According to rev-vdW-DF2, an ordered monolayer of the carboxylic acid C7H5F9O2 (R-COOH → RCOO* + ½ H2, R = 1H,1H,2H,2H-perfluorohexyl) on bare Ni(111) substrate (Γ = 2.75 molecules nm⁻², 1/cell) (remark: this kind of calculation missed its lab check) has a monolayer thickness (top atom of the uncoated surface to top atom of the molecules, excluding H) of 9.2 Å.
At the rev-vdW-DF2 level, an ordered monolayer of the aminosilane C12H29NSi (O-H* + R-SiMe2(NMe2) → O-SiMe2R* + HNMe2, R = octyl) on α-quartz SiO2(10-10) with 7.6 vicinal silanols per nm² (Γ = 2.55 molecules nm⁻², 2/cell) (remark: this kind of calculation missed its lab check) shows a monolayer thickness (top atom of the uncoated surface to top atom of the molecules, excluding H) of 8.1 Å.
At the rev-vdW-DF2 level, an ordered monolayer of the phosphonic acid C12H27O3P (R-PO(OH)2 → RPO3H* + ½ H2, R = dodecyl) on bare Ru(10-10) (3.49 molecules per nm², 2 per cell) (remark: this kind of calculation missed its lab check) shows a monolayer thickness (top atom of the uncoated surface to top atom of the molecules, excluding H) of 12.8 Å.
According to rev-vdW-DF2, an ordered monolayer of the alkene C13H27N (Si-H* + R-CH=CH2 → Si-CH2CH2R*, R = 11-aminoundecyl) on H-terminated Si(111) (one H per surface Si atom) (Γ = 5.21 molecules nm⁻², 2/cell) (remark: this kind of calculation missed its lab check) has a monolayer thickness (top atom of the uncoated surface to top atom of the molecules, excluding H) of 14.6 Å.
According to rev-vdW-DF2, an ordered monolayer of the silanetriol C6H7F9O3Si (O-H* + R-Si(OH)3 → O-Si(OH)2R* + H2O, R = 1H,1H,2H,2H-perfluorohexyl) on (0001)-oriented α-Al<sub>2</sub>O<sub>3</sub> with a hydroxylated surface (15.3 bridging OH sites/nm²) (Γ = 3.41 molecules nm⁻², 2/cell) (remark: this kind of calculation missed its lab check; the silanes aren't cross-linked) has a monolayer thickness (top atom of the uncoated surface to top atom of the molecules, excluding H) of 9.3 Å.
According to rev-vdW-DF2, an ordered monolayer of the amine C6H7N (R-NH2 → RNH2*, R = phenyl) on bare Au(111) substrate (Γ = 3.43 molecules nm⁻², 1/cell) (remark: this kind of calculation missed its lab check; without the herringbone reconstruction) has a monolayer thickness (top atom of the uncoated surface to top atom of the molecules, excluding H) of 5.0 Å.
At the rev-vdW-DF2 level, an ordered monolayer of the thiol C7H8S (R-SH → RS* + ½ H2, R = benzyl) on bare Ir(111) substrate (Γ = 5.24 molecules nm⁻², 2/cell) (remark: this kind of calculation missed its lab check) shows a monolayer thickness (top atom of the uncoated surface to top atom of the molecules, excluding H) of 7.3 Å.
At the rev-vdW-DF2 level, an ordered monolayer of the phosphonic acid C4H11O3P (R-PO(OH)2 → RPO3H* + H*, R = butyl, H* on a surface anion) on bare β-Ga2O3(010) (1.46 molecules per nm², 1 per cell) (remark: this kind of calculation missed its lab check; protons moved, so the layer isn't quite the equation's product) shows a monolayer thickness (top atom of the uncoated surface to top atom of the molecules, excluding H) of 3.8 Å.
At the rev-vdW-DF2 level, an ordered monolayer of the amine C6H7N (R-NH2 → RNH2*, R = phenyl) on bare Ta(110) (3.72 molecules per nm², 2 per cell) (remark: this kind of calculation missed its lab check; a ring has leant over, and binds through its carbons) shows a monolayer thickness (top atom of the uncoated surface to top atom of the molecules, excluding H) of 4.4 Å.
According to rev-vdW-DF2, an ordered monolayer of the thiol C10H5F17S (R-SH → RS* + ½ H2, R = 1H,1H,2H,2H-perfluorodecyl) on bare Rh(111) (2.68 molecules per nm², 1 per cell) (remark: this kind of calculation missed its lab check) has a monolayer thickness (top atom of the uncoated surface to top atom of the molecules, excluding H) of 11.3 Å.
According to rev-vdW-DF2, an ordered monolayer of the phosphonic acid C11H25O4P (R-PO(OH)2 → RPO3H* + ½ H2, R = 11-hydroxyundecyl) on bare NiAl(110) (3.46 molecules per nm², 2 per cell) (remark: this kind of calculation missed its lab check) has a monolayer thickness (top atom of the uncoated surface to top atom of the molecules, excluding H) of 13.2 Å.
According to rev-vdW-DF2, an ordered monolayer of the carboxylic acid C9H18O2 (R-COOH → RCOO* + ½ H2, R = octyl) on bare Re(0001) substrate (Γ = 4.36 molecules nm⁻², 2/cell) (remark: this kind of calculation missed its lab check) has a monolayer thickness (top atom of the uncoated surface to top atom of the molecules, excluding H) of 10.6 Å.
At the rev-vdW-DF2 level, an ordered monolayer of the thiol C7H8S (R-SH → RS* + ½ H2, R = benzyl) on adsorbate-free RuAl(110) (Γ = 3.19 molecules nm⁻², 2/cell) (remark: this kind of calculation missed its lab check; r2SCAN+rVV10's magnetism here may be an artefact; a ring has leant over, and binds through its carbons) shows a monolayer thickness (top atom of the uncoated surface to top atom of the molecules, excluding H) of 5.0 Å.